First-principles data

| compound | symmetry | theory | remark | result | experimental value |
|---|---|---|---|---|---|
| Ba5Bi3O | I4/mcm | r²SCAN+rVV10 | - | maximum local magnetic moment 0.22 μB; saturation magnetization 0.00 T; E(lowest non-FM order) − E(FM) -7 meV per magnetic atom | - |
| Co4SiP3 | Pm | r2SCAN meta-GGA | the magnetic order is undecided | maximum local magnetic moment 0.12 μB; saturation magnetization 0.05 T; absolute value of the spin polarization at EF 37 %; E(lowest non-FM order) − E(FM) 1 meV per magnetic atom | - |
| PuMg7B16 | P6/mmm | r2SCAN meta-GGA | - | maximum local magnetic moment 3.88 μB; saturation magnetization 0.00 T; absolute value of the spin polarization at EF 0.00 %; E(lowest non-FM order) − E(FM) -22 meV per magnetic atom | - |
| ReCoP | Pnma | r2SCAN meta-GGA | - | maximum local magnetic moment 0.82 μB; saturation magnetization 0.32 T; absolute value of the spin polarization at EF 9 %; E(lowest non-FM order) − E(FM) 16 meV per magnetic atom | - |
| Mn2Fe3Co4Pd9 | P4/mmm | r2SCAN meta-GGA | the magnetic order is undecided | maximum local magnetic moment 3.73 μB; saturation magnetization 1.29 T; absolute value of the spin polarization at EF 57 %; E(lowest non-FM order) − E(FM) 2 meV per magnetic atom | - |
| BaSc6Zr3C6 | C2/m | r2SCAN meta-GGA | the magnetic order is undecided | maximum local magnetic moment 0.13 μB; saturation magnetization 0.05 T; absolute value of the spin polarization at EF 4 % | - |
| La4CuAl3O12 | R-3c | r2SCAN meta-GGA | the magnetic order is undecided | maximum local magnetic moment 1.06 μB; saturation magnetization 0.10 T; E(lowest non-FM order) − E(FM) 0.0 meV per magnetic atom | - |
| FeCr7N16 | P-6m2 | r²SCANh | - | maximum local magnetic moment 1.70 μB; saturation magnetization 0.12 T | - |
| BeCo23O24 | P1 | HSE06 hybrid DFT | the magnetic order is undecided | maximum local magnetic moment 2.48 μB; saturation magnetization 0.06 T; E(lowest non-FM order) − E(FM) -55 meV per magnetic atom | - |
| Nb7V8AsO32 | P1 | r²SCAN+U | the magnetic order is undecided | maximum local magnetic moment 1.53 μB; saturation magnetization 0.09 T; E(lowest non-FM order) − E(FM) -16.1 meV per magnetic atom | - |
| NiMnO3 | R3c | r²SCAN+U | - | maximum local magnetic moment 2.62 μB; saturation magnetization 0.25 T; E(lowest non-FM order) − E(FM) -33 meV per magnetic atom | NiMnO3 (R-3): ordered moment = 2.2 μB (for Mn, neutron diffraction); NiMnO3 (ilmenite, R-3): saturation magnetisation = 0.126 T (298 K) |
| CuNi14CoTh16N32 | I4 | r2SCAN meta-GGA | the magnetic order is undecided | maximum local magnetic moment 1.37 μB; saturation magnetization 0.04 T; absolute value of the spin polarization at EF 27 %; E(lowest non-FM order) − E(FM) 3 meV per magnetic atom | - |